Simulation summary

Q: What does DFT-r2SCAN give for Mn_Hf in hafnon (hafnium silicate) (net spin 4 μB at charge +1 and 3 μB at charge 0) (remark: the spin is unsure; this method missed its lab check)?
A: The (+/0) defect level above the top of the valence band is 0.05 eV and the (+/0) defect level below the bottom of the conduction band is 5.94 eV.

Q: What does HISS give for Ba on Hf's site next to a vacancy of O in monoclinic HfO2 (space group P21/c) (on the O site with 3 Hf neighbours at a mean 2.08 Å, net spin 0 μB at charge -2 and 1 μB at charge -3) (remark: this method missed its lab check)?
A: The (2−/3−) defect level above the top of the valence band is 6.37 eV and the (2−/3−) defect level below the bottom of the conduction band is 0.20 eV.

Task: estimate the G0W0 from r2SCAN + r2SCAN relaxation energies result for Pt_i in cubic Al3As4In (space group P-43m, No. 215) (an ordered alloy) (remark: a lower state may be missing; spin-orbit coupling matters here, and is left out; less sure for a partly filled d or f shell; not converged with the cell's size; not checked against measurements).
Answer: (+/0) defect level above the top of the valence band 0.49 eV

Q: What does r2SCAN+rVV10 give for a 2% biaxially compression-strained free-standing 2H-WSe2 monolayer carrying a single Ni adatom (remark: such values missed their lab check)?
A: The (+/0) defect level above the top of the valence band is -0.14 eV, the (+/0) defect level below the bottom of the conduction band is 1.91 eV and the defect level ε(+1/0) with respect to the vacuum level is -5.41 eV.

Task: estimate the DFT-HSE06 result for Si_As in luzonite AlAs4Ga3 (an ordered alloy) (remark: may be too deep; not checked against measurements).
Answer: (0/−) defect level above the top of the valence band 0.24 eV and (0/−) defect level below the bottom of the conduction band 1.43 eV

Task: estimate the dielectric-dependent range-separated hybrid r2SCAN result for O on N's site beside O on N's site in free-standing monolayer h-BN (remark: such values missed their lab check).
Answer: (2+/+) defect level above the top of the valence band 2.03 eV, defect level ε(+2/+1) with respect to the vacuum level -5.82 eV, (+/0) defect level above the top of the valence band 3.76 eV, defect level ε(+1/0) with respect to the vacuum level -4.09 eV, (0/−) defect level above the top of the valence band 6.81 eV and defect level ε(0/-1) with respect to the vacuum level -1.04 eV

Task: estimate the HISS result for Co_Al in rhombohedral lanthanum aluminate (space group R-3c, No. 167) (net spin 3 μB at charge -1 and 2 μB at charge -2) (remark: this method missed its lab check).
Answer: (−/2−) defect level above the top of the valence band 5.90 eV and (−/2−) defect level below the bottom of the conduction band 0.26 eV

Task: estimate the HSE06 (relaxed in HSE06) result for interstitial O in amorphous Ga-Zn oxide (Ga:Zn = 1:1) (at a site where it rests at charge 0 as a peroxide ion, with O bonded to Ga at 1.92 Å, Ga at 1.93 Å, and O bonded to Zn at 2.04 Å, Zn at 2.13 Å) (remark: a learned potential made the glass; not checked against measurements, and a related check on crystals missed; one site in one model; may include the glass's own relaxation; includes a lasting rearrangement of the glass).
Answer: (0/2−) defect level above the top of the valence band 1.33 eV